Computed values

When orthorhombic GeHfNiSi (space group Pmn2₁) is calculated with r²SCAN, the density of electronic states g(E) within roughly 0.2 eV on either side of the Fermi level is 0.294 states/eV per atom.
When tetragonal ordered Cd₀.₅Zn₀.₅S (space group P-4m2) (at 4.5 gigapascals) is calculated with PBE+D3, the hole conductivity effective mass (directional harmonic mean) is 0.330 m0.